DFT results

1. C2/m β-Ga₂O₃ with 2.78% H-for-O substitution (1.6×10²¹ dopants per cm³), periodic array of neutral dopants, site beside 3 Ga (1 of them tetrahedral), at the undoped r2SCAN lattice, site symmetry m: DFT (r2SCAN) (remark: not checked against measurements; another form is close in energy, and other methods may prefer it) ⟨d_NN⟩ around H 2.054 Å, d_min(H–NN) 1.617 Å, maximum nearest-neighbor (NN) distance d_max of H 2.272 Å, H off-centering distance 0.23 Å, mean bond distance between the atom to be replaced and its first neighbours in the perfect host crystal 1.909 Å, average linear lattice expansion if the cell were free to relax 0.326 %